Simulation summary

RPBE//rev-vdW-DF2 gives Ru(10-15): cyclo[C(CHC)CH(O)CCHCHCH]* → cyclo[C(CHC)CCHCHCCH(O)]* + H* an activation barrier from the adsorbed reactant of 0.77 eV.

optB88-vdW//rev-vdW-DF2 predicts that the reaction Mo((CH3)3CN)2(N(CH3)2)2* → Mo(CH3C(CH2)(CH3)N)((CH3)3CN)(N(CH3)2)2* + H* on Mo(110) precovered with 3.4 C2H5 per nm² (1.75 nm² cell) (remark: the same calculation in rev-vdW-DF2 missed its lab check on clean surfaces' barriers; the layer rearranges into a higher form than its reference, and a lower one may exist) has an activation barrier from the adsorbed reactant of 0.85 eV, an energy of the transition state relative to the gas-phase reactant of -1.73 eV and an energy of the transition state less that on the clean surface, both relative to the gas of 2.09 eV.